Simulation summary

compound  space group  method  volume [Å³/atom]
MgCd3Ag4  Im-3m  GGA-PBEsol  18.0
Ge2Si  I41/amd  r²SCAN  21.9